First-principles data

When Sn2InPt3Lu3 [Amm2] is calculated with r²SCAN, the mean density of states in a window of roughly ±0.4 eV centred on EF is 0.389 states/eV per atom and the formation energy referenced to the P-62m phases of LuPtSn and LuPtIn is -0.463 meV per atom. When the (11-20) surface of InBPSb [P3m1] (3.9 Å film) is calculated with HSE06@PBE, the calculated band-gap energy is 1.46 eV. When a 2D form of TiHfSe2Te2 [P2/m] (2 monolayers) is calculated with LDA (remark: doubtful: the k-mesh, or the interpolation on it, may be too coarse), the mean density of states in a window of roughly ±0.2 eV centred on EF is 0.282 states/eV per atom. We ran r²SCAN on a substitutional As impurity at the Se site (AsSe) in antifluorite lithium selenide [Fm-3m] (1-in-16 replacement) (remark: doubtful) and found that its average of the 8 shortest interatomic distances from the doping site is 2.595 Å. When a neutral Sc-site vacancy (VSc) (site 2 of 2) in AlSc3Y2N6 [C2/m] (36-site supercell) is calculated with PBE0 (remark: doubtful: the moment doesn't fit the electron count, so bands are partly filled on this k-mesh), the calculated largest gap near EF is 0.968 eV, the calculated energy of the lowest unoccupied state relative to the highest occupied state is 0.000 eV, the total spin magnetic moment of the cell is 1.5 Bohr magnetons and the largest local magnetic moment (spin contribution) is 0.311 Bohr magnetons. We ran PBE+D3(BJ) on a 2D form of GaInS2 [R3m] (4 monolayers) and found that its average nearest-neighbor distance ⟨dNN⟩ is 2.446 Å, its vertical height h between the lowest and highest atoms is 28.57 Å and its mean interlayer d-spacing is 7.876 Å. We ran r²SCAN on a thin (100)-oriented layer of CoMnF4 (thickness ≈ 10 Å, indexed as {110} in the underlying tetragonal cell, H substituted for the outermost F) and found that its work function is 4.25 eV. When a substitutional Al impurity at the Si site (AlSi) (6-fold site) in SnGe3Si2N8 [R3m] (1-in-4 replacement) is calculated with HSE06, the calculated largest gap near EF is 2.962 eV, the calculated energy of the lowest unoccupied state relative to the highest occupied state is 0.000 eV and the largest local magnetic moment (spin contribution) is 0.096 Bohr magnetons.